{"compound": "Ag3AsO4", "space_group": "P-43n", "system": "Ag migration by the vacancy mechanism, charge: 1, path: the easiest that leads in all three directions", "method": "r2SCAN on a learned potential's paths", "activation energy for migration in all three dimensions [eV]": 0.28}